{"compound": "zinc-blende InP", "space_group": "F-43m", "system": "Si on In's site, charge +1, no free-carrier scattering, 1e20 defects/cm³", "method": "HSE06 (partly with r2SCAN force constants) + T-matrix and Boltzmann transport", "remark": "the same calculation in r2SCAN missed its lab check on dopants that give free carriers; the defect's scattering is probably a little low", "lattice thermal conductivity at 300 K (with only the defect's force-constant change) [W/(m K)]": 44.8}
{"compound": "tetragonal HfO2:La,Mo (P42/nmc, 6.25% La and 3.12% Mo relative to all cations)", "system": "cell and ions relaxed to zero stress, single Hf29La2MoO64 SQS cell", "method": "LDA", "remark": "the same calculation in r2SCAN+rVV10 missed its lab check; the tetragonal cell is distorted, and is tetragonal only on average", "mean static permittivity (at fixed strain)": 30.9, "lowest principal static permittivity (at fixed strain)": 27.4, "middle principal static permittivity (at fixed strain)": 29.1, "highest principal static permittivity (at fixed strain)": 36.0}
{"compound": "gas-phase FeH(CO) fragmentation yielding FeH and CO", "method": "B2GP-PLYP-D3(BJ)//ωB97X-D3(BJ)", "remark": "not checked against measurements; spin-contaminated", "bond dissociation energy at 0 K [eV]": 1.94}
{"compound": "SiC", "space_group": "P63mc", "system": "4H phase, sheared along [-12-10] on (10-11), remaining stresses zero", "method": "PBEsol", "remark": "not checked against measurements", "engineering shear strain at the peak stress [%]": 28}